r2SCAN gives a neutral Nb vacancy (V(Nb)) (next to 9 Co, 3 Cu, 3 Nb and 1 Ti) in monoclinic TiNb3Co7Cu (Cm) (36-site supercell, all Δμ = 0 relative to the elemental phases) a defect formation enthalpy ΔH_f of 2.15 eV.

PET-OMAD-S (machine-learned potential) gives a substitutional Rh impurity at the Mo site (Rh(Mo)) (site 1 of 2) in hexagonal molybdenum mononitride (P63/mmc) (sublattice concentration 1/16) (remark: doubtful) a substitutional energy of 2.19 eV.

HISS+SOC gives the (100) facet of orthorhombic CsAc2F7 (Cmmm) (15.5 Å slab) an IP of 9.32 eV.

OFR2 gives a substitutional Ir impurity at the Co site (Ir(Co)) in tetragonal Fe6CoGe (P4/mmm) (sublattice concentration 1/4) a density of states N(E) averaged over approximately E_F ± 0.4 eV of 0.738 states/eV per atom, a spin polarization around the Fermi energy of -32.26 %, a net magnetic moment of the simulation cell (spin only) of 64.5 μ_B and a highest spin moment of any atom of 2.582 μ_B.